DFT results

BaSm2NiO5 (space group Immm, #71) | r2SCAN+U | average QTAIM atomic volume of Ba 23.6 Å3 | average QTAIM atomic volume of Sm 15.1 Å3 | average QTAIM atomic volume of Ni 8.7 Å3 | average QTAIM atomic volume of O 13.4 Å3
Ti9GaAl2 (space group P4/mmm) | r²SCAN | R at λ = 450 nm 54 % | R at λ = 550 nm 56 % | R at λ = 633 nm 57 % | R at λ = 650 nm 56 %